Simulation summary

According to rev-vdW-DF2, dissociation of adsorbed Ni(CH₃C(O)CHC(CH₂)O) into adsorbed Ni and adsorbed CH₃C(O)CHC(CH₂)O on Ni/Si-terminated NiSi(111) has a breaking Ni-O bond distance at the TS of 2.42 angstrom, a magnitude of the imaginary frequency at the transition state in the rigid-slab approximation of 70 cm^-1, a Bader charge on the adsorbate in the transition state (net) of -1.58 e and a ZPVE correction to the forward barrier height of -0.03 eV.
At the rev-vdW-DF2 level, O loss from NiO(acac)* to give Ni(acac)* and O* on Ni(111) (acac: acetylacetonate) shows a breaking Ni-O bond distance at the TS of 2.54 angstrom, a magnitude of the imaginary frequency at the transition state in the rigid-slab approximation of 49 cm^-1, a Bader charge on the adsorbate in the transition state (net) of -0.77 e and a ZPVE correction to the forward barrier height of 0.01 eV.